* cubic ruthenium monosilicide (RuSi) [#221], diffusion of interstitial Mo: optB86b-vdW on r2SCAN geometries (remark: not checked against measurements) true interstitial energy above the ground-state configuration on a host lattice site 0.75 eV
* hexagonal zirconium diboride (ZrB₂) [#191], diffusion of interstitial Pt: RPBE on r2SCAN geometries (remark: not checked against measurements) true interstitial energy above the ground-state configuration on a host lattice site 3.94 eV
* hexagonal Ta₅N₆ [#193], diffusion of interstitial In: r²SCAN (remark: not checked against measurements; the ideal crystal is unstable in this method) true interstitial energy above the ground-state configuration on a host lattice site 0.10 eV